With DFT (PBE), we obtain for Zn3S2Se (R3) (remark: doubtful: it includes the strain energy of another functional's geometry) a ΔH_f of -0.77 eV/atom.
With DFT (PBEsol), we obtain for ordered In0.75Sc0.25N (R3m) a bulk modulus B of 139 GPa.
With PBE+U, we obtain for NaMn2Si3O9 (P-1) a maximum atom-resolved spin moment of 4.350 μ_B.
With PBE+U, we obtain for Co1 Cs1 F9 Zn3 (P-6c2) a ΔH_f of -2.60 eV/atom.